- trigonal Au₂Cu₃InSn₆ (P3̄m1): SOGGA11 electronic density of states near the Fermi level (within about 0.4 eV) 0.398 states/eV per atom
- tetragonal MgIr₈ (I4/mmm): SevenNet-0 (machine-learned potential) (remark: without LO-TO splitting) highest-frequency Γ mode without LO–TO splitting 277 cm^-1
- tetragonal La₃TiPd₁₂ (P4/mmm), neutral Pd monovacancy (site 3 of 5), 32-atom simulation cell: r2SCAN meta-GGA electronic density of states near the Fermi level (within about 0.4 eV) 0.272 states/eV per atom
- CdSn5Se6 (C2/m), neutral Sn-on-Se antisite (site 2 of 2), 36-atom cell: r2SCAN meta-GGA mean radial shift ⟨Δr⟩ of the defect's first neighbours (negative if inward) 0.007 Å, greatest distance moved by any host atom 0.203 Å
- Au3In4Bi3 (P3m1), (11-20) surface, 4.4 Å film: r2SCAN meta-GGA work function 4.10 eV
- hexagonal MgO (magnesium oxide) (P6₃mc), (112̄0) surface plane, film 8.1 angstroms in thickness: BEEF-vdW valence band maximum below the vacuum level 5.71 eV; vs experiment: MgO (Fm-3m): ionisation energy 6.7 eV (MIES)
- monoclinic TiCo₂NiSi₂ (P2₁/m), neutral C interstitial, 24-atom supercell, referenced to the pure elements: HSE06 hybrid DFT (remark: doubtful: it includes the strain energy of another functional's geometry) formation energy E_f 0.80 eV
- monoclinic SrSiAs₂O₈(100) (C2/m), film 3.9 angstroms in thickness: r2SCAN+D4 electron affinity χ 5.65 eV
- rhombohedral MgAu₄CuAl₂ (R3̄m): vdW-DF3-opt1 (remark: doubtful: it includes the strain energy of another functional's geometry) ΔEf -0.38 eV/atom
- monoclinic Hf₂Zr₂FeNiAs₂ (Pm): PET-OMat-S (machine-learned potential) alloy formation enthalpy from the Pm parent compounds Zr₄FeNiAs₂ and Hf₄FeNiAs₂ 3.668 meV/atom
- LuYO4, (010) film, about 7 Å thick (on the ordered crystal's own axes), with Dy for the outermost Lu: DFT (PBEsol) maximum atom-resolved spin moment 4.771 μ_B
- rhombohedral Ca₄Ag₂InGa (R3̄m): r2SCAN meta-GGA cell volume per atom 25.7 Å3/atom
- monoclinic BaSr₃Zn₂ (C2/m), neutral H interstitial, 36-atom supercell, referenced to the pure elements: HSE06 hybrid DFT (remark: doubtful: it includes the strain energy of another functional's geometry) formation energy E_f -0.69 eV
- tetragonal Sc₂VIr₅B₂ (P4/mbm): PBEsol+DMFT long-time d-shell moment in the paramagnet (maximum over sites) 0.746 μ_B, max. d-shell μ_inst 1.918 μ_B
- tetragonal Ba₂Cu₃Se₂O₂(100) (I4/mmm), film 8.0 angstroms in thickness: r2SCAN meta-GGA (remark: doubtful) electronic density of states near the Fermi level (within about 0.2 eV) 0.239 states/eV per atom
- rhombohedral Hf₄C₃S (R3̄m), neutral H interstitial, 32-atom simulation cell: r2SCAN+D3(BJ) electronic density of states near the Fermi level (within about 0.4 eV) 0.235 states/eV per atom
- rhombohedral CsScS₂ (R3̄m), Ti incorporated on the Sc sublattice, on 1 of 7 sublattice sites: HSE06 hybrid DFT (remark: doubtful) computed max. energy gap near EF 2.019 eV
- NiCu3Al (R3m): MS1 electronic density of states near the Fermi level (within about 0.2 eV) 0.509 states/eV per atom, maximum atom-resolved spin moment 0.469 μ_B
- Y₃NiIn₅, thin film exposing the (101̄0) face, ca. 13 Å thick, in the ordered crystal's own setting, outermost In sites occupied by Cd: HSE06 hybrid DFT electronic density of states near the Fermi level (within about 0.2 eV) 0.443 states/eV per atom
- LaCrS3 (Pnma), (001) surface, 6.5 Å film: HSE06 hybrid DFT magnetic moment 0.60 Bohr magnetons per atom
- tetragonal Sn₄GeTe₅(100) (I4), film 9.8 angstroms in thickness: HSE06 hybrid DFT valence band maximum below the vacuum level 4.65 eV
- PtPd3 (I4/mmm), (100) surface, 5.8 Å film: mBEEF computed band-gap energy 0.00 eV
- rhombohedral CoPdGe₂Si₂ (R3m), In incorporated on the Si sublattice (4-fold site), on 1 of 8 sublattice sites: DFT (PBEsol) electronic density of states near the Fermi level (within about 0.4 eV) 0.311 states/eV per atom
- trigonal BaSc₂S₃ (P3̄m1), Ta incorporated on the Sc sublattice, on 1 of 8 sublattice sites: MS-PBEl ΔE_sub 3.61 eV